| compound | space group | system | method | remark | result |
|---|---|---|---|---|---|
| Al(CH3)F adsorbed on Al-terminated D023-ZrAl3(110) | - | - | rev-vdW-DF2 | - | net Bader charge on the adsorbate -0.54 e; work function change on adsorption (one adsorbate per 1.47 nm²) 0.06 eV; highest harmonic wavenumber of the adsorbate 3009 cm-1 |
| ZrO2:(Ba,W) in the polar Pca2₁ phase, on 3.12% and 3.12% of cation sites respectively | - | stress-free, one quasi-random Zr30BaWO64 cell, uniform polarization reversal through the tetragonal structure | DFT-r2SCAN | not checked against measurements | switching barrier 25.7 meV per formula unit; energy of the reversed state relative to the start, with the dopants left in place -11.3 meV per formula unit; spontaneous polarization (half the charge switched along c) 47.1 μC/cm² |
| SiO2/Si0.75Ge0.25(001) strained to Si | - | Si dangling bond (backed by two Si and one Ge, a model of the Pb1 centre) near the interface, 1.0 Å into the Si0.75Ge0.25 from interface 1, total charge 0, reaction: Si-F + H2O → Si-OH + HF | RPBE | one path at one site in one model; a higher saddle may be missing; not checked against measurements | energy of the transition state relative to the neutral passivated site alone and H2O in the gas 1.96 eV |
| 4H-SiC | - | titanium–carbon defect pair (Ti_{Si}–C_{i}), in its lowest form at each charge | DD-r²SCAN | not checked against measurements | lowest principal value of the elastic dipole (positive if it expands the crystal) (charge 0) 9.0 eV; middle principal value of the elastic dipole (positive if it expands the crystal) (charge 0) 20.6 eV; highest principal value of the elastic dipole (positive if it expands the crystal) (charge 0) 38.2 eV |
| vitreous Si2N2O | - | reaction Si-O + H2S → Si-SH + H-O of one molecule with one Si-O bond, at one 1.64 Å bond picked as typical, with the attacked Si bonded to 1 O and 3 N, and the leaving O to 2 Si at an angle of 114° to the bond | PBE0-D3(BJ) on r²SCAN+rVV10 geometries | a learned potential made the glass | calculated gap of the cell at Γ (before the molecule comes) 4.96 eV; calculated gap of the cell at Γ (with the molecule beside it, before it reacts) 5.10 eV |
| aqueous Si-N acid hydrolysis of Si(NH2)3-NH2 (SiN cluster model) with H3O⁺ | - | 6 further explicit waters, etchant at 1 mol/L, associative path | r²SCAN-D4/SMD//B3LYP-D4 | this method missed its lab check | Gibbs energy of the product complex relative to the separated reactants (25 °C) -157.7 kJ/mol |
| α-Al2O3 | - | beryllium-on-aluminum substitution, net spin 2 μB at charge +1 and 1 μB at charge 0 | DD-r²SCAN | such values missed their lab check | vertical emission energy if radiative (electron capture at charge +1) 6.64 eV; vertical photoionization energy (electron release from charge 0) 9.77 eV; vertical emission energy if radiative (hole capture at charge 0) 0.38 eV; vertical photoionization energy (hole release from charge +1) 3.51 eV |
| vitreous HfSiO4 | - | reaction Si-O + HBr → Si-Br + H-O of one molecule with one Si-O bond, at one 1.6 Å bond picked for a low transition state and for a low product, with the attacked Si bonded to 4 O, and the leaving O to 2 Si at an angle of 130° to the bond | transition-state theory on r²SCAN+rVV10 | not checked against measurements; a learned potential made the glass; other bonds change too; may be several orders of magnitude too high; the search is unsure in glasses with a metal; the highest of 2 saddles; the attacked bond doesn't fully break; a higher saddle may lie on the way; no tunnelling or back reaction | log10 of the rate per bond in s⁻¹ (in equilibrium with the gas at 1 bar, 25 °C) -3.6 |
| diamond-cubic Ge | - | substitutional mercury impurity, at the measured lattice, charge -1, spin 1/2, about Cs symmetry, nucleus: Ge with 3 Ge at 2.42 to 2.43 Å and 1 Hg at 2.50 Å, 4.13 Å from the atom with the most spin | DD-PBE0 on HSE06 geometries | probably depends on the cell's size; sensitive to the k-mesh; rough, as it's sensitive to the k-mesh; the isotropic part lacks core polarization | isotropic ⁷³Ge hyperfine coupling a 3.46 MHz; axial ⁷³Ge hyperfine coupling b (A∥ = a + 2b) -0.31 MHz |
| the transition state of the gas-phase ligand exchange TaI5 + GeH4 → TaHI4 + GeH3I | - | singlet path | ωB97X-D3(BJ) | - | Ge-I distance (forming bond) 2.78 Å; Ge-I Mayer bond order (forming bond) 0.56 |
| amorphous InGaZnO4 with 6.9 OH per nm² | - | band of the antisymmetric Si-Cl stretch of Cl bonded to Si (3 modes per cell) at the reacting site before the step O-H* + O-Si(SiCl3)Cl2* → (O)2Si(SiCl3)Cl* + HCl (earlier: Si2Cl6 binds at O-H and loses Cl as HCl; SiCl3 = trichlorosilyl), 1.2 nm² cell | rev-vdW-DF2 | such values missed their lab check in r2SCAN+rVV10; one small patch, and a learned potential made the glass | harmonic wavenumber (intensity-weighted mean) 549 cm-1 |
| α-cristobalite SiO2(101) slab with 4.9 single Si–OH groups per square nanometer of surface | - | reaction O-SiH3* + AcOH → O-SiH2(OAc)* + H2 (co-reactant's ligand exchange; following O-H* + SiH3(NiPr2) → O-SiH3* + HNiPr2; the grafted Si is bonded to one O of the surface), 1.63 nm² cell | HSE06-D3(BJ)//r²SCAN+rVV10 | - | calculated gap of the thin slab with its surface states (before the step) 7.51 eV; highest occupied level of the slab (before the step, relative to vacuum) -8.86 eV; lowest unoccupied level of the slab (before the step, relative to vacuum) -1.35 eV; calculated gap of the thin slab with its surface states (at the transition state) 5.47 eV; calculated gap of the thin slab with its surface states (after the step, with any gaseous product gone) 6.83 eV; highest occupied level of the slab (after the step, with any gaseous product gone, relative to vacuum) -8.31 eV |
| clean GaAs(111)B-(2×2) surface | - | reaction SiH4(g) → SiH3* + H* (dissociative adsorption) at two atoms of one trimer (bare As and bare As), 1.66 nm² cell | rev-vdW-DF2//r²SCAN+rVV10 | r2SCAN+rVV10 missed its lab check on barriers; a lower path may exist; other bonds change too | reverse barrier 0.45 eV |
| the aqueous cleavage of the Si-N bond of Si(OH)3-NHSiH3 (a cluster model of silicon nitride) by H3PO4 | - | 4 further explicit waters, etchant at 1 mol/L, associative path | B3LYP-D4/C-PCM | this method missed its lab check; ωB97M-V's Si-N barriers are far below those from measured etch rates | Gibbs energy rise at 25 °C (between the two points that set ωB97M-V's barrier) 36.3 kJ/mol |
| aqueous [Pt(C3H3O4)(H2O)3]⁺ ion | - | square planar, singlet, ligand bound by 1 carboxyl O, protonated at carboxyl O; ligand, in any protonation state: malonate | B3LYP-D4/C-PCM with no outer waters | - | O-H bond length of the most positive H 0.975 Å; zero-point energy 377.3 kJ/mol; coordination number of Pt 4 |
| the reaction N2H4* → 2 NH2* on Ru(10-15) precovered with 1.8 PhEt per nm² | - | 1.69 nm² cell, PhEt: ethylbenzene | RPBE//rev-vdW-DF2 | any barrier to entering the layer is left out | energy of the transition state relative to the gas-phase reactant -0.08 eV |
| clean Σ9 (221)[1-10] symmetric tilt boundary of fcc Ag | - | pulled along its normal at 0 K with the lateral lattice held, 80-site bicrystal 5.8 Å across at its narrowest with boundaries 14 Å apart, 450 eV cutoff, strain counted from the clean bicrystal's length, tension positive | DFT-PBEsol | not fully relaxed; a rearranged structure's, as it has already given way in part | normal stress (at 18% strain) 6.3 GPa |
| metathesis reaction TaH(CH3)3Cl + AlH3 → TaH2(CH3)3 + AlH2Cl in the gas phase | - | - | collision-limit rate theory on PBE0-D3(BJ)//ωB97X-D3(BJ) | not checked against measurements; no saddle was found, and the real rate may be far lower; the pair may be trapped as a complex | log10 of an upper bound on the rate constant in cm³ molecule⁻¹ s⁻¹ (100 °C, high-pressure limit) -10.2; log10 of an upper bound on the rate constant in cm³ molecule⁻¹ s⁻¹ (200 °C, high-pressure limit) -9.8; log10 of an upper bound on the rate constant in cm³ molecule⁻¹ s⁻¹ (300 °C, high-pressure limit) -9.6; log10 of an upper bound on the rate constant in cm³ molecule⁻¹ s⁻¹ (400 °C, high-pressure limit) -9.5 |
| O-vacancy defect in a-In-Sn-Zn-O of metal composition In:Sn:Zn = 1:1:1 (atomic) | - | mean over sites, Fermi level at the conduction band minimum, against ½O2 | DFT-HSE06 | a learned potential made the glass; not checked against measurements | formation energy (charge +2) 2.43 eV |
| polar Pca2₁ phase of Hf0.5Zr0.5O2 with 6.25 cat.% Ba and compensating vacancies on 3.12% of O sites | - | clamped to the polar phase's (111) plane at -2% biaxial strain, in its own lowest orientation, one quasi-random Hf15Zr15Ba2O62 cell | DFT-r2SCAN | not checked against measurements | energy relative to the polar Pca21 film 0.0 meV per formula unit |
| beta-Ga2O3 | C2/m | aluminum–magnesium defect pair (Al_{Ga}–Mg_{Ga}), in its lowest form at each charge | DFT-HSE06 | not checked against measurements | transition level above valence band (0/-1) 0.84 eV; pressure coefficient of the transition level's height above the valence band (0/-1) -5 meV/GPa; pressure coefficient of the transition level's depth below the conduction band (0/-1) 52 meV/GPa |
| hydroxylated tetragonal SrTiO3(001) with SrO termination (OH bridging two Sr: 3.3 nm⁻², lattice OH: 3.3 nm⁻²) | - | etch step *Ti + *OH + HF(g) + HF(g) → *Ti-F + HF(g) + H2O(g) (HF turning OH into H2O, with a second HF as the proton's relay, with its F going to Ti), 1.21 nm² cell | rev-vdW-DF2//r²SCAN+rVV10 | not checked against measurements; the surface is metastable, as it has a lower form | reaction energy (from the separated reactants to the separated products) -0.30 eV |
| NiO (100) surface, no adsorbates | - | reaction Ni* + B(CH3)3(g) → [1 B in Ni's place, with 1 CH3 adsorbed]* + Ni(CH3)2(g) at a top Ni atom (originally bonded to 5 O), 1.38 nm² cell | ωB97M-V//r²SCAN+rVV10 | not checked against measurements; another spin state is close in energy | reaction energy of the conversion 2.87 eV |
| lone Mn ad-atom on Rh(110) | - | - | transition-state theory on PBEsol | the same calculation in r2SCAN+rVV10 missed its lab check on barriers; the prefactor is assumed, and may be tenfold off | rate per path of exchange with a surface atom (25 °C) 0.18 s⁻¹; rate per path of exchange with a surface atom (100 °C) 79 s⁻¹; rate per path of exchange with a surface atom (250 °C) 80000 s⁻¹; rate per path of exchange with a surface atom (400 °C) 3.7e+06 s⁻¹ |
| reaction TiCpCl3(g) + 7/2 SiH3N(CH3)2(g) → TiSi2(s) + CpH(g) + 7/2 CH3NCH2(g) + 3/2 SiCl2(g) + 13/2 H2(g) | - | - | ωB97M-V with measured sublimation enthalpies and rev-vdW-DF2's formation energy of the solid | this method missed its lab check | reaction enthalpy at 298 K 6.71 eV |
| bare Pt(111) substrate | - | ordered monolayer of the carboxylic acid C9H18O2 (R-COOH → RCOO* + ½ H2, R = octyl), 4.28 molecules per nm², 2 per cell | rev-vdW-DF2 | - | number of gauche bonds in the tails 0 per cell; mean number of bonds to the surface 2 per molecule; mean bond length from the molecule's O to the surface's Pt 2.12 Å |
| an extra Fe atom in hydrogenated amorphous silicon carbonitride (SiCN:H) with 39% H | - | charge 0, mean over cells | HSE06 on r²SCAN geometries | not checked against measurements; the glass is a bond-switching model; charge or spin leaves the guest in some cells; an electronic state is unsure | barrier to migrate 10 Å from its lowest site 2.63 eV |
| restructured clean m-ZrO2(001) after adsorption of 0.9 HF molecules per nm² | - | 1.07 nm² cell | r²SCAN+rVV10 | - | mean Bader charge before the modification (surface O bonded to 1 H of the added atoms) -1.27 e; mean Bader charge after the modification (surface O bonded to 1 H of the added atoms) -1.29 e; mean length of the intact back bonds to Zr before the modification (surface O bonded to 1 H of the added atoms) 1.993 Å; mean length of the intact back bonds to Zr after the modification (surface O bonded to 1 H of the added atoms) 2.177 Å |
| In-Ga-Zn oxide (amorphous, 2:3:1 metal atomic ratio) | - | O atom (bonded to 2 Ga and 1 Zn at 1.84 to 1.95 Å), defect-free, quenched sample 3 | DFT-r2SCAN | such values missed their lab check; a learned potential made the glass | quadrupole coupling C_Q of ¹⁷O 4.87 MHz; field-gradient asymmetry η 0.60 |
| substitutional platinum on an copper site in a-Cu50Zr50 | - | mean over sites | RPBE on r²SCAN geometries | not checked against measurements; a learned potential made the glass; sites were chosen for an easy hop of the host's atom | binding energy to a neighbouring Cu vacancy (positive if they attract) 0.14 eV |
| homogeneous gas reaction GeCl4 + SiHCl → GeCl3SiHCl2 (bond insertion) | - | - | ωB97M-V//ωB97X-D3(BJ) | - | Eckart tunneling factor at the highest transition state (100 °C) 1; Eckart tunneling factor at the highest transition state (200 °C) 1; Eckart tunneling factor at the highest transition state (300 °C) 1; Eckart tunneling factor at the highest transition state (400 °C) 1 |
| amorphous In-Ga-Zn oxide (In:Ga:Zn = 3:2:1) | - | O atom (bonded to 4 In; 3.27 Å from the defect) at interstitial H (charge +1; as a hydroxyl; nearest metals Ga at 2.4 Å, In at 2.5 Å, In at 2.8 Å, In at 2.9 Å and In at 3.0 Å) | DFT-r2SCAN | such values missed their lab check; a learned potential made the glass | quadrupole coupling C_Q of ¹⁷O 2.84 MHz; field-gradient asymmetry η 0.57 |